We ran r2SCAN on r2SCAN+rVV10 geometries on a surface Hf atom (bonded to 6 O, and to N of the adsorbate; 0.8 Å below the adsorbate-free surface's top heavy atom; one of 2 alike) beside intact adsorbed SiH2(NHtBu)2 on bare m-HfO₂(1̄11) surface (at a coverage of 0.76/nm²) (remark: at best metastable, as a reacted form is lower) and found that its net Bader charge of the hafnium atom in the ground state is 2.62 e, its Bader atomic charge q(Hf) in the core-hole final state, hole charge counted is 2.74 e and its range of initial-state Hf 4f7/2 core-level shifts among like atoms (max − min) is 0.12 eV.